Computed values

crystal & space group & system & theory & remark & result & lab value \\
\hline
rutile SnO$_{2}$ & P4$_{2}$/mnm & - & rSCAN & doubtful: it includes the strain energy of another functional's geometry & formation enthalpy -1.92 eV per atom & formation enthalpy = -577.6 kJ/mol (tetragonal, 298.15 K) \\
In1 O4 V1 & Cmmm & - & PW91 & - & computed minimum vertical band gap 0.528 eV & - \\
Ge1 Si1 W1 & Cm & - & DFT (PBE) & - & cell parameter a 12.75 Å; b 3.288 Å; unit cell dimension c 8.074 Å; theoretical density 10.81 g/cm^3; mean nearest-neighbor separation 2.628 Å; lattice angle β of the conventional cell 129.3 deg & - \\
C2 Mn6 Pb1 Zn1 & P4/mmm & keeping the Mn$_{6}$ZnGaC$_{2}$ lattice & DFT (PBE) & - & electronic density of states near the Fermi level (within about 0.2 eV) 0.713 states/eV per atom; spin polarisation near the Fermi level -33.68 %; largest on-site spin moment 1.413 μ_B & - \\
high-temperature clinoenstatite (MgSiO$_{3}$) & - & -3% equibiaxial strain in (001) & r2SCAN meta-GGA & - & computed electronic band gap 5.66 eV & unstrained MgSiO3 (enstatite, Pbca): band gap = 8.8 eV (300 K, normal-incidence specular reflectance) \\
Mo1 Ru2 Ti1 & P4/mmm & - & DFT (PBE) & - & electronic density of states near the Fermi level (within about 0.2 eV) 0.784 states/eV per atom; mean magnitude of the group velocity on the Fermi surface 4.205 10⁵ m/s & - \\
Ag2 Al1 Li1 & P4/mmm & - & BLYP & without LO-TO splitting & highest phonon wavenumber at q = 0 (without LO–TO splitting) 338 cm^-1 & - \\
cinnabar CdTe & P3221 & on the lattice of HgTe & PET-MAD-S 1.6+D3(BJ) (machine-learned potential) & doubtful & arithmetic mean of the Voigt and Reuss shear moduli 16.00 GPa; Hill Young's modulus E$_{H}$ 42.37 GPa; elastic modulus C$_{11}$ 57.93 GPa; elastic modulus C$_{12}$ 24.38 GPa; elastic modulus C$_{13}$ 33.95 GPa; elastic modulus C$_{33}$ 63.33 GPa & unstrained CdTe (F-43m): shear modulus = 14 GPa (polycrystal, 298 K), Young's modulus = 38.4 GPa \\
Ge2 Ir1 Ni3 Si2 & Pm & +4.5% equibiaxial strain in (100), other strain components zero & r2SCAN meta-GGA & - & electronic density of states near the Fermi level (within about 0.2 eV) 0.340 states/eV per atom & - \\
Ge2 Si1 & C2/m & - & GW (G0W0@PBEsol) & - & computed electronic band gap 0.86 eV & - \\
Al1 Ga1 In1 O6 Sc1 & R3 & - & DFT (PBE) & - & average volume per atom 10.8 Å³ per atom & - \\
Pb3 Si1 & R3m & - & PET-MAD-S 1.6 (machine-learned potential) & without LO-TO splitting & highest phonon wavenumber at q = 0 (without LO–TO splitting) 285 cm^-1 & - \\